Calculated properties

Compound & Case & Method & Remark & Reaction energy with the products still adsorbed, referenced to the separated reactants [eV] & ΔE$_{rxn}$ (separated reactants → separated products) [eV] & Annealed-surface reaction energy, separated reactants to separated products [eV] & Desorption energy E$_{des}$ of the gas-phase product [eV] \\
\hline
aminated m-HfO$_2$(001) slab carrying bridge-bonded NH$_2$ (3.8 nm⁻²) and bridge-bonded OH (3.8 nm⁻²) & reaction Ru(tmm)(CO)3 → Ru(tmm)(CO)2* + CO (Ru(tmm)(CO)3 = tricarbonyl(trimethylenemethane)ruthenium), cell footprint 1.06 nm² & r2SCAN+rVV10 & not checked against measurements; the slab has a lower form & 0.44 & 0.85 & 0.73 & 0.41 \\